Computed values

AgBiSe4Sn2 (P2/m) by r2SCAN+rVV10 -> CIELAB lightness L* 80, CIELAB a* 2, CIELAB b* (+ yellow, − blue) 3, C* 3
CeF6Hg (Fm-3m) by r2SCAN -> average Bader volume per Ce atom 16.0 Å3, average Bader volume per Hg atom 18.4 Å3, average Bader volume per F atom 17.4 Å3
SrCa2Te3 (P-3m1) by r2SCAN shifted to the HSE06 gap with spin–orbit coupling -> computed offset of the absorption onset above the band gap 1.10 eV, lowest photon energy with direct absorption coefficient α_dir ≥ 10 μm⁻¹ 3.37 eV, direct absorption coefficient at 589 nm 0.00 per μm, maximum theoretical PV efficiency for a 0.5-micrometer-thick absorber (direct absorption only) 1.9 %
La3Ir2Si4 (C2/m) by r2SCAN -> volume-specific absorption cross-section σ_abs/V of a small sphere in H₂O (400–700 nm) 15 μm²/μm³, volume-specific absorption cross-section σ_abs/V of a small sphere in H₂O (700–1350 nm) 6.3 μm²/μm³
FeScF6 (R-3) by r2SCAN+U -> ∂E_g/∂p -90.7 meV/GPa, computed band gap volume deformation potential 1.07 eV, computed dE_g^dir/d ln V 1.07 eV, logarithmic volume derivative of the magnetic moment 0.00, bulk modulus B 11.8 GPa
Ga2Mg2Se5 (P-3m1) by r2SCAN with spin–orbit coupling -> VB spin splitting 0.00 meV, spin-splitting parameter α of the valence band 0.00 eV Å, SOC-induced conduction-band spin splitting 0.00 meV, conduction-band spin-splitting constant α 0.00 eV Å
Br8In5Mn (R3m) by r2SCAN+U+rVV10 shifted to the HSE06 gap -> zero-frequency electronic refractive index 2.36, optical dielectric constant 5.59, index of refraction at 589 nm 2.00, long-wavelength Δn 0.179, birefringence at 589 nm 0.332, lowest photon energy with direct absorption coefficient α_dir ≥ 1 μm⁻¹ 1.27 eV
GaPt4V5 (P4/mmm) by r2SCAN -> largest on-site spin moment (sphere-integrated) 1.60 μ_B